Computed values

beta-silicon carbide, Zn at the C position ($\mathrm{Zn_{C}}$) / r2SCAN (remark: this charge state isn't settled) / shortest Zn–Si separation, defect charge +2: 2.19 angstrom / Δr(Zn) from the lattice site, q = +2: 0.14 angstrom / shortest Zn–Si separation, defect charge +1: 2.18 angstrom / Δr(Zn) from the lattice site, q = +1: 0.00 angstrom / shortest Zn–Si separation, defect charge 0: 2.13 angstrom / Δr(Zn) from the lattice site, q = 0: 0.05 angstrom
FeSi-type ruthenium monosilicide, Zn interstitial defect ($\mathrm{Zn_{i}}$) / HSE06 / shortest Zn–Si separation, defect charge +2: 2.14 angstrom / shortest Zn–Si separation, defect charge +1: 2.14 angstrom / shortest Zn–Si separation, defect charge 0: 2.14 angstrom